First-principles data

Q: What does r2SCAN give for P substituting for Al at the (211) twin boundary in θ-CuAl2 (0.74 nm² per solute atom) (remark: not checked against measurements; the solute relaxes over 1 Å off that site)?
A: The impurity segregation energy at the most favourable site with respect to a substitutional lattice site in bulk CuAl2 (negative = exothermic) is -0.34 eV.

Q: What does RPBE//r2SCAN+rVV10 give for the reaction HBr(g) → HBr(surface, split or whole) on rearranged form of bare monoclinic HfO2(001), after adsorbing 0.9 HBr per nm² (1.05 nm² cell) (remark: not checked against measurements)?
A: The mean ΔE_rxn from zero up to this coverage is -1.92 eV.

Q: What does HSE06 give for wurtzite Al0.75Sc0.25N with 2.08% Lu on the cation sublattice (zero pressure, one Al35Sc12LuN48 SQS) (remark: this method missed its lab check)?
A: The calculated VBM–CBM gap (counting any defect levels) is 4.81 eV.

Task: estimate the rev-vdW-DF2 result for Hf(NH3)F3(ads) on HfN(100) with Hf/N termination (remark: this method missed its lab check; the program warned about an electronic state).
Answer: E_form using solid Hf and HF, NH3 and H2 gases as references -7.75 eV

Q: What does RPBE//rev-vdW-DF2 give for the BBr adsorbate on W(110) (remark: the same calculation in rev-vdW-DF2 missed its lab check)?
A: The formation energy E_f with respect to gaseous BH3, HBr and H2 is -2.21 eV.

Task: estimate the HISS result for H_i defect in amorphous Ga-Zn oxide, cation ratio Ga:Zn = 1:1 (avg. over sites) (remark: a learned potential made the glass; not checked against measurements; some of its traps are shallow in r2SCAN, and may ionise in a larger cell).
Answer: formation energy difference ΔE_f (OH adjacent to two trapped electrons − hydride, q = -1) -0.06 eV

Q: What does PBE0-D3(BJ)//ωB97X-D3(BJ) give for the gas-phase abstraction Ru(EtCp)(dmpd) + H → Ru(CH3C(CH2)CHC(CH2)CH2)(EtCp) + H2 (dmpd: 2,4-dimethylpentadienyl) (remark: the same calculation in ωB97M-V missed its lab check on activation energies)?
A: The 298 K activation enthalpy for the doublet channel measured from the separated-reactant asymptote is 12.9 kJ/mol.

Q: What does LDA give for wurtzite AlN with 16.7% Lu on the cation sublattice (biaxially strained (-2%) (0001) film, single Al40Lu8N48 SQS, coherent polarization reversal through the layered hexagonal phase) (remark: the same calculation in r2SCAN+rVV10 missed its lab check; real films switch at far lower fields)?
A: The ideal coercive field from the steepest point of the switching energy profile, forward is 40.2 MV/cm and the homogeneous-switching coercive field from the path's steepest slope, backward is 40.0 MV/cm.

Task: estimate the r2SCAN+rVV10 result for (2,4-dimethylpentadienyl)(ethylcyclopentadienyl)ruthenium adsorbed on α-cristobalite SiO2(101) with 4.9 single silanols per nm² (not dissociated, surface concentration 0.61E14 cm-2) (remark: this method missed its lab check).
Answer: adsorption energy, negative when adsorption is favourable -1.06 eV

Task: estimate the LAK ΔSCF on r2SCAN geometries result for a Ti atom (bonded to 1 O at 1.96 Å and 5 N at 2.07 to 2.16 Å; 2.0 Å from the defect's centre; in the electrode's outer plane) at an O vacancy (2.0 Å into the monoclinic HfO2(010) from the electrode's outer plane) in a stack of m-phase HfO2(010) film between TiN(001) contacts with 3.7 added oxygen atoms per square nanometer (remark: atoms' shifts narrowly missed their lab check; one small model of the interface; includes a wider rearrangement of the stack; atoms move off their sites; the defect has rebonded away from its first site).
Answer: Ti 2p3/2 core-electron binding energy (CEBE) from the Fermi level, with one-line calibration to experiment 455.43 eV and E_B(Ti 2p) − mean E_B(Ti 2p, defect-free electrode interior) 0.60 eV

Q: What does DD-r2SCAN give for interstitial Mn in zinc-blende SiGe (space group F-43m) (an ordered alloy, net spin 4 μB at charge +1 and 3 μB at charge 0) (remark: the spin is unsure)?
A: The mass-weighted lattice relaxation ΔQ between the +1 and 0 charge states is 1.69 amu^½ Å and the largest single-atom relaxation between charge states +1 and 0 is 0.09 Å.

Task: estimate the HSE06 on r2SCAN geometries result for a Ga atom (neighbours O at 1.84, 1.85 and 1.85 Å; nearest metal Ga at 2.77 Å; 1.82 Å from the defect) at an O vacancy (charge +1; the missing O was bonded to 2 Ga and 1 Zn; nearest metals Ga at 1.6 Å, Ga at 1.8 Å, Zn at 2.0 Å, Zn at 3.1 Å and Ga at 3.7 Å) in amorphous InGaZnO4 of low density (5.24 g/cm³) (remark: not checked against measurements; a learned potential made the glass; this method's Ga and In couplings were 30 to 70% too small in two measured radicals; the isotropic part lacks core polarization; this form is never the stable one in HSE06).
Answer: ⁶⁹Ga Fermi-contact hyperfine constant 603 MHz, ⁶⁹Ga principal hyperfine coupling (smallest in magnitude) 549 MHz, intermediate-magnitude principal value of the ⁶⁹Ga hyperfine tensor 552 MHz and ⁶⁹Ga HFC tensor principal value of greatest magnitude 709 MHz

Task: estimate the HSE06-D3(BJ)//r2SCAN+rVV10 result for the reaction Hf-N-H* + Si2Cl6 → Hf-N-Si(SiCl3)Cl2* + HCl (next cycle's ligand exchange; following N-H* + HfCl4 → N-HfCl3* + HCl and then N-HfCl3* + NH3 → N-HfCl2(NH2)* + HCl and then N-HfCl2(NH2)* + NH3 → N-HfCl(NH2)2* + HCl and then N-HfCl(NH2)2* + NH3 → N-Hf(NH2)3* + HCl; the grafted Hf is bonded to one N and two NH2 of the surface; SiCl3 = trichlorosilyl) on β-Si3N4(0001) with 6.0 NH2 and 6.0 NH per nm² (1.50 nm² cell) (remark: r2SCAN+rVV10 missed its lab check on barriers; a higher saddle may lie on the way; a lower path may exist).
Answer: activation energy from the adsorbed state 0.53 eV, apparent barrier referenced to separated reactants -1.44 eV, reverse activation energy from an intermediate 0.06 eV and E_a,overall incl. desorption (largest energy increase from any state to a later one) 1.23 eV

Q: What does ωB97X-D3(BJ) give for the transition state of the gas-phase protolysis Rh(acac)3 + CH3OH → Rh(CH3O)(acac)2 + Hacac (singlet path; Hacac: acetylacetone (enol), acac: acetylacetonate)?
A: The magnitude of ν_imag is 700 1/cm, the length of the extra oxygen-hydrogen bond connecting the two reaction partners is 1.29 Å, the Mayer bond order of the additional O–H bond between the two reactants is 0.42 and the sum of Hirshfeld atomic charges Σq over the fragment from reactant 1 is 0.20 e.

Q: What does r2SCAN on HSE06 geometries give for the vacancy–H complex (Va_O–H_i) in zircon-type hafnium silicate (charge 0, spin 1/2, about Cs symmetry, nucleus: O with 1 Si at 1.62 Å and 2 Hf at 2.10 to 2.24 Å, 4.41 Å from the atom with the most spin, mean of 2 alike) (remark: this charge is never the stable one)?
A: The ¹⁷O quadrupolar coupling constant C_Q is 2.39 MHz and the net spin within the atom's Voronoi cell is 0.017 electrons.

Task: estimate the B3LYP-D4/C-PCM result for the intermediate in the aqueous oxidation of the Si-H bond of SiH(SiH3)2-H (a cluster model of silicon) by H2O2 with F⁻ (3 further explicit waters, etchant at 1 mol/L, its parts already together, multistep oxidation; at this point: adduct).
Answer: Si-H bond distance (bond to the leaving group) 1.491 Å, interatomic distance between Si and F in the new bond 1.918 Å and bond angle between the newly attached and departing groups 86 °

Task: estimate the HSE06 ΔSCF on r2SCAN geometries result for an O atom (neighbours In at 2.13 Å (which has 5 O), In at 2.15 Å (6 O), In at 2.19 Å (5 O), Zn at 2.24 Å (4 O)) in amorphous phase of In-Ga-Zn-O with 10:1:1 cation stoichiometry (melt-quench model no. 2, without defects) (remark: not checked against measurements; a learned potential made the glass).
Answer: O 1s core-level binding energy shift relative to the O average in the defect-free film 0.22 eV

Task: estimate the ωB97M-V//ωB97X-D3(BJ) result for the gas-phase dissociation MoO2Cl2(SMe2)⁻ → MoO2Cl(SMe2)⁻ + Cl (remark: not checked against measurements).
Answer: dissociation energy at 0 K 4.02 eV

Q: What does PBE0-D3(BJ)//ωB97X-D3(BJ) give for electron-impact dissociative attachment of FeO(OH) gas forming Fe(OH) and O⁻ (remark: not checked against measurements; a ground state's spin is unsure)?
A: The thermochemical reaction threshold ΔE(0 K) is 3.01 eV.

Task: estimate the r2SCAN result for an H atom (neighbours In at 1.80 Å (which has 4 O), In at 2.03 Å (4 O); nearest O at 2.66 and 2.68 Å) at an O vacancy holding one H (charge +1; as H on metal; the missing O was bonded to 4 In; nearest metals In at 2.0 Å, In at 2.1 Å, In at 2.2 Å, In at 2.8 Å and In at 3.7 Å) in amorphous phase of In-Ga-Zn-O with 4:1:1 cation stoichiometry (remark: such values missed their lab check, which had only other elements; a learned potential made the glass).
Answer: nuclear quadrupole coupling constant C_Q of ²H 0.051 MHz and EFG asymmetry parameter η 0.38

Task: estimate the HSE06 on r2SCAN geometries result for crystalline Si3Ge (P-4m2) with 7.5×10²⁰ cm⁻³ of Al impurities at 6.25% Ge-site occupancy (neutral dopants arranged periodically in an ordered alloy, fixed undoped r2SCAN cell, without spin-orbit interaction) (remark: not checked against measurements).
Answer: valence band maximum relative to the Fermi level in the undoped crystal with the same hole density and a uniform neutralising background 0.295 eV

Task: estimate the CCSD(T)//ωB97X-D3(BJ) result for gaseous V(O)H3 (name: trihydridooxovanadium) (remark: not checked against measurements; a large triples correction; lacks the spin-orbit correction).
Answer: IP_ad (cation rearranges during geometry optimization) 7.82 eV

Task: estimate the CCSD(T)//ωB97X-D3(BJ) result for the gas-phase dissociation CF2Br → CFBr + F (remark: not checked against measurements).
Answer: bond dissociation energy at 0 K 3.93 eV

Q: What does r2SCAN+rVV10//rev-vdW-DF2 give for solid Ru(C5Me5)2 (molecular crystal, space group Cmce, 2 formula units per primitive cell, hypothetical packing copied from the Fe analogue) (remark: the same calculation in rev-vdW-DF2 missed its lab check on differences between like compounds; melting and decomposition are ignored)?
A: The log10(p_vap/Pa) at 25 °C is -3.0, the log10(p_vap/Pa) at 75 °C is -0.3, the log10(p_vap/Pa) at 125 °C is 1.7, the log10(p_vap/Pa) at 175 °C is 3.3 and the T_sub at a vapor pressure of 1 Torr is 410 K.

Q: What does transition-state theory on r2SCAN+rVV10 give for a single Mo adatom on Ru(0001) with 0.25 ML Ta substituted into the top layer (remark: not checked against measurements; the added element's arrangement is assumed)?
A: The site-to-site jump frequency per path along the easiest direction at 25 °C is 3.2e-13 s⁻¹, the site-to-site jump frequency per path along the easiest direction at 100 °C is 3.4e-08 s⁻¹, the site-to-site jump frequency per path along the easiest direction at 250 °C is 0.019 s⁻¹ and the site-to-site jump frequency per path along the easiest direction at 400 °C is 28 s⁻¹.

Q: What does PBEsol on HSE06 geometries give for the S–Cl complex (S_Si–Cl_i) in diamond cubic silicon (space group Fd-3m) (charge 0, spin 1/2, about Cs symmetry, nucleus: Si with 1 Cl at 2.09 Å and 3 Si at 2.32 to 2.34 Å, 4.77 Å from the atom with the most spin) (remark: the isotropic part lacks core polarization)?
A: The ²⁹Si Fermi contact term is -8.93 MHz and the anisotropic ²⁹Si hyperfine constant b (A∥ = a + 2b) is -5.82 MHz.

Q: What does RPBE on r2SCAN+rVV10 geometries give for a shorted FeCAP made of (111)-oriented Pca21 Hf0.5Zr0.5O2 and Ru(0001) electrodes (6 cation planes thick, ordered alloy, at -2% biaxial strain, hcp Ru strained to fit the film, abrupt single-domain model, polarization counted from cubic fluorite) (remark: the same calculation in r2SCAN+rVV10 missed its lab check; includes any change in the interface's bonding)?
A: The Φ_n(P away from electrode) − Φ_n(P toward electrode) is -0.21 eV.

Task: estimate the ωB97X-D3(BJ) result for gaseous Ga(OiPr)2 (name: diisopropoxogallium).
Answer: zero-point energy 5.356 eV

Q: What does PBE0-D3(BJ) give for gaseous [Al(NHMe)3]2?
A: The shortest Al–N bond distance between the central atom and a ligand is 1.792 Å, the maximum centre–ligand Al–N bond distance is 1.956 Å, the IAO atomic charge at the Al center is 1.20 e, the Bader charge of the central Al atom is 2.48 e and the interatomic distance between the two central atoms is 2.800 Å.

Q: What does transition-state theory on CCSD(T)//PBE0-D3(BJ) give for the gas-phase reaction Sc(OiPr)3 + NH3 → Sc(NH2)(OiPr)2 + iPrOH (remark: not checked against measurements; the saddle lies below the separated products; the reactants first form a complex; the barrier from the reactants' complex may be much higher)?
A: The log10(k′/s⁻¹), with k′ the pseudo-first-order rate constant at 100 Pa co-reactant and 200 °C is -0.4, the log10(k′/s⁻¹), with k′ the pseudo-first-order rate constant at 100 Pa co-reactant and 300 °C is 1.2 and the log10(k′/s⁻¹), with k′ the pseudo-first-order rate constant at 100 Pa co-reactant and 400 °C is 2.3.

Task: estimate the LAK + Boltzmann transport with a constant relaxation time result for Au2InGa2 (space group P63/mmc) (geometry optimized at the r²SCAN level) (remark: the same calculation in r2SCAN missed its lab check on Hall coefficients for a constant mean free path).
Answer: low-field ordinary Hall constant at 295 K for a field applied along the a direction (positive if hole-like) 0.404 ×10⁻¹⁰ m³/C, initial slope dρ_H/dB of the ordinary Hall resistivity at 295 K for B ∥ c (negative if electron-like) 1.85 ×10⁻¹⁰ m³/C and orientation-averaged normal Hall coefficient at 295 K (low field, negative for n-type conduction) 0.886 ×10⁻¹⁰ m³/C

Q: What does transition-state theory on r2SCAN+rVV10 (no better than guessing on published processes) give for the initial uptake of pentakis(dimethylamido)tantalum after the inhibitor (dimethylamino)trimethylsilane (100 Pa; a full layer wherever it stays) on bare Ru(0001) versus amorphous SiO2 with 4.1 OH per nm² (precursor at 10 Pa) (remark: this method missed its lab check on sticking probabilities; first steps on ideal surfaces, not a film's selectivity; one patch of a glass that a learned potential made; the slab has a lower form; this approach missed its lab check on selectivity; uptake on Ru(0001) may be too high; uptake on SiO2 may be too high)?
A: The log10(R_Ru(0001)/R_SiO2) for uptake at 150 °C is 30.7 and the log10(R_Ru(0001)/R_SiO2) for uptake at 250 °C is 24.6.